SOGGA gives hexagonal La1 P2 Pt2 Sr1 [P63/mmc] an electronic density of states near the Fermi level (within about 0.4 eV) of 0.376 states/eV per atom.

PBEsol gives trigonal F6 Hg1 Rb1 Sc1 [P312] a stiffness matrix element C13 of 16.86 GPa, a stiffness matrix element C33 of 21.96 GPa, a stiffness matrix element C44 of 10.14 GPa and a ν (Hill average) of 0.341.

PBEsol predicts that tetragonal Cd1 P2 Pb1 [I-42d] has a stiffness matrix element C44 of 34.35 GPa, a maximum zone-centre vibrational frequency of the computational cell of 306.6 cm-1, a ν (Hill average) of 0.308, a polycrystalline P-wave velocity of 3.892 km/s, a speed of sound (shear waves, polycrystal) of 2.049 km/s and a Debye temperature ΘD from the average sound velocity of 228.6 K.

PBEsol gives the (010) surface of Cu2SiTe3 [Cc] (18.7 Å film) (remark: doubtful) a work function φ of 4.79 eV.

evGW0@r2SCAN predicts that cubic ordered AgTa0.25Nb0.75O3 [Im-3m] has a calculated bandgap energy of 2.75 eV.

r2SCAN gives Ca-site Hf (HfCa) in monoclinic Ca2 Cu4 Ge4 Y1 [C2/m] (1-in-6 replacement) an electronic density of states near the Fermi level (within about 0.4 eV) of 0.327 states/eV per atom.

optB86b-vdW gives the (11-20) trigonal Au1 Ni1 Sb1 Sn1 surface [P3m1] (6.2 Å slab) an electronic density of states near the Fermi level (within about 0.2 eV) of 0.700 states/eV per atom.

HSEsol predicts that Zr substituting for Ti (3-fold site) in Ti3C2Si [P63/mmc] (1 in 24) has an electronic density of states near the Fermi level (within about 0.4 eV) of 0.254 states/eV per atom.

LDA predicts that Nb substituting for Ga (site 2 of 2) in β-Ga2Se3 [Cc] (1 in 12) has a total magnetic moment per cell of 1.993 Bohr magnetons and a maximum site-projected spin moment of 1.083 Bohr magnetons.

LDA predicts that the (100) tetragonal Co1 Cu3 Ti4 surface [I4mm] (4.3 Å slab) has a work function φ of 4.26 eV.

r2SCAN gives orthorhombic Ba2 Ga1 In4 Zn3 [C222] an electronic density of states near the Fermi level (within about 0.4 eV) of 0.370 states/eV per atom.

PBE0 predicts that Ni-site Cd (CdNi) in CdI2-type nickel dioxide (16.7% Cd-doped) has a calculated largest energy gap near the Fermi level of 1.795 eV, a calculated highest occupied to lowest unoccupied eigenvalue gap of 1.795 eV, a total magnetic moment per cell of 2 Bohr magnetons and a maximum site-projected spin moment of 0.335 Bohr magnetons.

LDA gives Hg substituting for Al in SrAlGeH [P3m1] (1 in 18) (remark: doubtful: it includes the strain energy of another functional's geometry) an energy of substitution of 1.01 eV.

HSE06 gives Au substituting for In in zinc-blende InAs [F-43m] (1 in 16) a calculated highest occupied to lowest unoccupied eigenvalue gap of 0.000 eV.

r2SCAN predicts that Sn-site Bi (BiSn) in orthorhombic strontium stannate [Pnma] (1-in-8 replacement) has a total magnetic moment per cell of 0.980 Bohr magnetons and a maximum site-projected spin moment of 0.154 Bohr magnetons.

HSE06 gives Pd-site Ag (AgPd) (site 2 of 2) in monoclinic P2 Pd4 Y1 [C2/m] (1-in-16 replacement) an electronic density of states near the Fermi level (within about 0.4 eV) of 0.302 states/eV per atom.

PBEsol predicts that tetragonal Fe1 Mn2 Ni6 Pt3 [P4/mmm] has a lattice parameter a of 3.695 angstrom and a c-axis length of 10.66 angstrom.

MS-B86bl gives a neutral vacancy on the Pd sublattice (VPd) in orthorhombic Ba2 Pd1 Sn3 [Fmmm] (24-atom cell, chemical potentials of the pure elements) (remark: doubtful: it includes the strain energy of another functional's geometry) an E_f of 1.39 eV.

vdW-DF-cx predicts that an ultrathin sheet of hexagonal tungsten telluride [P-6m2] (2-layer) has a valence band maximum below the vacuum level of 4.74 eV.

LDA gives tetragonal Bi1 Ca8 Sb5 [I-4] an electronic density of states near the Fermi level (within about 0.4 eV) of 0.618 states/eV per atom.

PBEsol+D3(BJ) predicts that monoclinic S2 Sb6 Se2 Te5 [C2/m] has a calculated largest energy gap near the Fermi level of 0.209 eV and a calculated highest occupied to lowest unoccupied eigenvalue gap of 0.209 eV.

PBEsol+D3(BJ) predicts that the (110) monoclinic Ag3 K1 Te2 surface [C2/m] (8.6 Å slab) has a conduction band minimum below the vacuum level of 3.05 eV.

HSE06 gives the (100) monoclinic Bi2 Rh2 Sr1 surface [P21/m] (9.6 Å slab) a work function φ of 3.88 eV.

N12 gives a neutral Nb antisite on the Sn site (NbSn) (next to 1 Hf, 4 Nb and 4 Zr) in tetragonal ordered Hf0.5Zr0.5NbSn [I4mm] (30-atom cell, chemical potentials of the pure elements) (remark: doubtful: it includes the strain energy of another functional's geometry) an E_f of 3.24 eV.